DFT results

Crystal  Symmetry  System  Functional  Remark  Result  lab value
In18Mo2ReO36  P-3  -  DFT-r2SCAN  -  D_calc 7.15 g/cm3; formation energy with respect to competing phases 35 meV per atom; cohesive energy per atom 4.73 eV atom⁻¹  -
Mn4Co3  R-3  (12-32) surface  DFT-r2SCAN  -  surface energy γ 2.43 J/m2  -
murdochite-type Ni6MnO8  Fm-3m  -  r2SCAN+U  -  D_calc 6.14 g/cm3; formation energy with respect to competing phases 1 meV per atom  -
Ta4Fe4Si7 (310) surface  I4/mmm  -  DFT-r2SCAN  -  surface energy γ 2.40 J/m2  -
InRuO4  P2_1/c  -  r2SCAN+rVV10  -  maximum atomic magnetic moment μ_max 1.42 Bohr magnetons; μ_0M_s 0.00 T; E(lowest non-FM order) − E(FM) -133 meV per magnetic atom  -
Cs2NaGaP2  Ibam  start: r²SCAN  G0W0 from r2SCAN  -  smallest direct energy gap from single-shot GW with r²SCAN orbitals and eigenvalues 2.48 eV; offset of the smallest direct gap above the band gap in G0W0 starting from r2SCAN 0.03 eV  -
Mg3RhIn (041) surface  Cmcm  -  DFT-r2SCAN  -  surface energy γ 1.11 J/m2  -
CuMgP2O7 (100) surface  P-1  -  r2SCAN+U+rVV10  -  surface energy γ 0.86 J/m2  -
SrTi(PO4)2  C2/c  -  DFT-r2SCAN  -  D_calc 3.47 g/cm3; formation energy with respect to competing phases -11 meV per atom; cohesive energy per atom 5.94 eV atom⁻¹  density 3.492 g/cm³ (single crystal, 298 K, X-ray density, single-crystal X-ray diffraction)
Ba24Mn7O36(AsO4)  Imm2  -  r2SCAN+U  the magnetic order is undecided  maximum atomic magnetic moment μ_max 3.07 Bohr magnetons; μ_0M_s 0.02 T; E(lowest non-FM order) − E(FM) -3 meV per magnetic atom  -
CaAl4 (112) surface  I4/mmm  -  r2SCAN+rVV10  -  surface energy γ 0.86 J/m2  -
AlB2-type scandium diboride  P6/mmm  -  DFT-r2SCAN  -  D_calc 3.67 g/cm3; formation energy with respect to competing phases -465 meV per atom; cohesive energy per atom 6.36 eV atom⁻¹; DOS(EF) 0.28 per eV per atom  density 3.67 g/cm³ (AlB2 type, 298 K)
ZrPdAl2 (021) surface  Cmcm  -  DFT-r2SCAN  -  E_vac − EF 4.47 eV  -
B1 scandium arsenide  -  -  r2SCAN+rVV10  -  heat of formation -1.61 eV atom⁻¹  formation enthalpy -65.2 kcal/mol (NaCl structure)
Y2Be2FeSi2O10  P21/c  -  DFT-r2SCAN  -  modulus of rigidity (G) 91 GPa; Young modulus 229 GPa  -
Ca2Pd4As3  I-4m2  -  DFT-r2SCAN  -  D_calc 6.83 g/cm3; formation energy with respect to competing phases 9 meV per atom; cohesive energy per atom 4.10 eV atom⁻¹; DOS(EF) 0.37 per eV per atom  -